| crystal | space group | theory | result |
|---|---|---|---|
| trigonal Cs₃Ag₂CaCl₉ | #164 | r2SCAN+rVV10 | unscreened Drude plasma frequency ħω_p 0.93 eV; lowest bare plasma energy over all polarisations 0.60 eV; lowest-energy plasmon 1.60 eV; transparency window width above the plasmon energy 0.03 eV; solar absorptivity of the opaque material 74 %; visible light transmittance of a 10 nm film 90 % |
| orthorhombic Au₂In₃Ga₉ | #71 | r2SCAN meta-GGA | unscreened Drude plasma frequency ħω_p 6.02 eV; lowest bare plasma energy over all polarisations 5.58 eV; lowest-energy plasmon 13.17 eV; plasmonic quality factor −ε1/ε2 at 633 nm 0.94; solar absorptivity of the opaque material 19 %; visible light transmittance of a 10 nm film 10 % |
| Y3AuIn3Ge2 | P-62m | r2SCAN meta-GGA | unscreened Drude plasma frequency ħω_p 3.43 eV; lowest bare plasma energy over all polarisations 2.97 eV; lowest-energy plasmon 13.53 eV; solar absorptivity of the opaque material 43 %; visible light transmittance of a 10 nm film 18 %; width of the hyperbolic frequency range 0.00 eV |
| L21 SmCu₂In | - | r2SCAN meta-GGA | unscreened Drude plasma frequency ħω_p 4.66 eV; lowest-energy plasmon 12.61 eV; solar absorptivity of the opaque material 46 %; visible light transmittance of a 10 nm film 24 %; interband ε2 averaged over 800–2500 nm 24 |
| rhombohedral Y₂PtTe | #166 | r2SCAN+rVV10 | unscreened Drude plasma frequency ħω_p 3.04 eV; lowest bare plasma energy over all polarisations 2.80 eV; lowest-energy plasmon 14.29 eV; plasmonic quality factor −ε1/ε2 at 633 nm 0.02; solar absorptivity of the opaque material 56 %; visible light transmittance of a 10 nm film 64 % |
| Ba2CuGa7 | P4mm | r2SCAN meta-GGA | unscreened Drude plasma frequency ħω_p 4.65 eV; lowest bare plasma energy over all polarisations 3.12 eV; lowest-energy plasmon 12.05 eV; plasmonic quality factor −ε1/ε2 at 633 nm 0.15; solar absorptivity of the opaque material 38 %; visible light transmittance of a 10 nm film 21 % |
| orthorhombic Sc₂CuSi | #38 | r2SCAN meta-GGA | unscreened Drude plasma frequency ħω_p 2.72 eV; lowest bare plasma energy over all polarisations 1.86 eV; lowest-energy plasmon 14.76 eV; plasmonic quality factor −ε1/ε2 at 633 nm 0.01; solar absorptivity of the opaque material 46 %; visible light transmittance of a 10 nm film 31 % |
| monoclinic Sr₆RhAu | #12 | r2SCAN+rVV10 | unscreened Drude plasma frequency ħω_p 2.29 eV; lowest bare plasma energy over all polarisations 2.12 eV; lowest-energy plasmon 4.37 eV; transparency window width above the plasmon energy 0.00 eV; plasmonic quality factor −ε1/ε2 at 633 nm 0.78; solar absorptivity of the opaque material 40 % |
| ScSe | P63/mmc | r2SCAN meta-GGA | unscreened Drude plasma frequency ħω_p 2.53 eV; lowest bare plasma energy over all polarisations 1.78 eV; lowest-energy plasmon 2.56 eV; transparency window width above the plasmon energy 0.00 eV; plasmonic quality factor −ε1/ε2 at 633 nm 1.1; solar absorptivity of the opaque material 42 % |
| tetragonal NiPd₂Al₃ | #123 | r2SCAN meta-GGA | unscreened Drude plasma frequency ħω_p 7.37 eV; lowest bare plasma energy over all polarisations 6.90 eV; lowest-energy plasmon 18.08 eV; plasmonic quality factor −ε1/ε2 at 633 nm 1.0; solar absorptivity of the opaque material 31 %; visible light transmittance of a 10 nm film 61 % |
| hexagonal Hf₁₀Ga₃Sb₃ | #189 | r2SCAN meta-GGA | unscreened Drude plasma frequency ħω_p 2.66 eV; lowest bare plasma energy over all polarisations 2.25 eV; lowest-energy plasmon 18.09 eV; solar absorptivity of the opaque material 47 %; visible light transmittance of a 10 nm film 23 %; width of the hyperbolic frequency range 0.00 eV |
| Sr3Y3MgTe8 | R-3m | r2SCAN+rVV10 | unscreened Drude plasma frequency ħω_p 2.22 eV; lowest bare plasma energy over all polarisations 2.11 eV; lowest-energy plasmon 0.83 eV; transparency window width above the plasmon energy 0.24 eV; solar absorptivity of the opaque material 76 %; visible light transmittance of a 10 nm film 81 % |
| tetragonal TiRuRhSb | #119 | r2SCAN meta-GGA | unscreened Drude plasma frequency ħω_p 2.19 eV; lowest bare plasma energy over all polarisations 1.54 eV; lowest-energy plasmon 21.83 eV; solar absorptivity of the opaque material 45 %; visible light transmittance of a 10 nm film 14 %; width of the hyperbolic frequency range 0.00 eV |
| tetragonal Sr₃Ag₂In | #123 | r2SCAN meta-GGA | unscreened Drude plasma frequency ħω_p 4.48 eV; lowest bare plasma energy over all polarisations 3.52 eV; lowest-energy plasmon 7.11 eV; plasmonic quality factor −ε1/ε2 at 633 nm 0.15; solar absorptivity of the opaque material 37 %; visible light transmittance of a 10 nm film 39 % |
| rhombohedral Au₂GaBi | #166 | r2SCAN meta-GGA | unscreened Drude plasma frequency ħω_p 7.96 eV; lowest bare plasma energy over all polarisations 7.74 eV; lowest-energy plasmon 10.42 eV; plasmonic quality factor −ε1/ε2 at 633 nm 1.2; solar absorptivity of the opaque material 21 %; visible light transmittance of a 10 nm film 19 % |
| tetragonal V₂MoRu₃ | #123 | r2SCAN meta-GGA | unscreened Drude plasma frequency ħω_p 4.66 eV; lowest bare plasma energy over all polarisations 2.64 eV; lowest-energy plasmon 10.65 eV; solar absorptivity of the opaque material 34 %; visible light transmittance of a 10 nm film 10 %; width of the hyperbolic frequency range 0.00 eV |
| cubic YPd₄In | #216 | r2SCAN meta-GGA | unscreened Drude plasma frequency ħω_p 3.59 eV; lowest-energy plasmon 9.24 eV; plasmonic quality factor −ε1/ε2 at 633 nm 0.14; solar absorptivity of the opaque material 38 %; visible light transmittance of a 10 nm film 23 %; interband ε2 averaged over 800–2500 nm 50 |
| orthorhombic LaAl | #57 | r2SCAN meta-GGA | unscreened Drude plasma frequency ħω_p 1.71 eV; lowest bare plasma energy over all polarisations 1.47 eV; lowest-energy plasmon 11.96 eV; plasmonic quality factor −ε1/ε2 at 633 nm 0.14; solar absorptivity of the opaque material 37 %; visible light transmittance of a 10 nm film 18 % |
| cubic PdBiSb | #198 | r2SCAN meta-GGA | unscreened Drude plasma frequency ħω_p 3.29 eV; lowest-energy plasmon 14.87 eV; plasmonic quality factor −ε1/ε2 at 633 nm 0.29; solar absorptivity of the opaque material 33 %; visible light transmittance of a 10 nm film 15 %; interband ε2 averaged over 800–2500 nm 55 |
| tetragonal La₂Au₃ZnGe₄ | #115 | r2SCAN meta-GGA | unscreened Drude plasma frequency ħω_p 3.94 eV; lowest bare plasma energy over all polarisations 2.96 eV; lowest-energy plasmon 13.07 eV; solar absorptivity of the opaque material 42 %; visible light transmittance of a 10 nm film 20 %; width of the hyperbolic frequency range 0.00 eV |
| CeRuSi | P4/nmm | r2SCAN meta-GGA | unscreened Drude plasma frequency ħω_p 2.87 eV; lowest bare plasma energy over all polarisations 2.81 eV; lowest-energy plasmon 15.60 eV; solar absorptivity of the opaque material 49 %; visible light transmittance of a 10 nm film 27 %; width of the hyperbolic frequency range 0.00 eV |
| Mg5Sn6 | C2/m | r2SCAN meta-GGA | unscreened Drude plasma frequency ħω_p 6.61 eV; lowest bare plasma energy over all polarisations 2.45 eV; lowest-energy plasmon 12.76 eV; solar absorptivity of the opaque material 30 %; visible light transmittance of a 10 nm film 15 %; width of the hyperbolic frequency range 0.57 eV |
| tetragonal Ti₅WIr₄ | #123 | r2SCAN meta-GGA | unscreened Drude plasma frequency ħω_p 4.44 eV; lowest bare plasma energy over all polarisations 2.12 eV; lowest-energy plasmon 11.89 eV; solar absorptivity of the opaque material 41 %; visible light transmittance of a 10 nm film 21 %; width of the hyperbolic frequency range 0.00 eV |
| orthorhombic LaLuNi₂Al₄ | #38 | r2SCAN meta-GGA | unscreened Drude plasma frequency ħω_p 3.59 eV; lowest bare plasma energy over all polarisations 2.81 eV; lowest-energy plasmon 14.38 eV; solar absorptivity of the opaque material 43 %; visible light transmittance of a 10 nm film 22 %; width of the hyperbolic frequency range 0.00 eV |